- ligand-exchange pathway from IrH3F3 + SiH4 to IrH4F2 + SiH3F in the gas phase: ωB97X-D3(BJ) d(Si–H) of the reacting bond in the second reactant 1.48 Å, MBO of the reacting Si–H bond in reactant 2 0.96, Si Hirshfeld charge (reactant 2) 0.29 e
- transition state in the aqueous oxidation of the Si-H bond of SiH2(SiH3)-H (a cluster model of silicon) by H2SO5, 3 further explicit waters, etchant at 1 mol/L, its parts already together, one-step oxidation; at this point: Si-O forms, H-O forms, Si-H breaks, O-O breaks and H transfer: B3LYP-D4/C-PCM Si-H bond distance (bond to the leaving group) 1.586 Å, magnitude of the imaginary wavenumber 775 cm⁻¹, Si···O distance for the bond being formed 2.908 Å, angle between the forming bond and the leaving-group bond 10 °
- reaction of SiH3OCH3 with H2 to form SiH4 and CH3OH in the gas phase: ωB97X-D3(BJ) distance between the newly bonded Si and H atoms in the first product 1.48 Å, Mayer bond order of the new Si-H bond in the first product 0.96, Si Hirshfeld charge (first product) 0.29 e, r(H–O) for the bond formed in the second product 0.96 Å, BO_Mayer(H–O) of the new bond in product 2 0.98
- the second transition state in the aqueous oxidation of the Si-H bond of SiH(OH)2-H by peracetic acid, 3 further explicit waters, etchant at 1 mol/L, multistep oxidation; at this point: 2 H transfers: B3LYP-D4/C-PCM Si-H bond distance (bond to the leaving group) 1.485 Å, magnitude of the imaginary wavenumber 516 cm⁻¹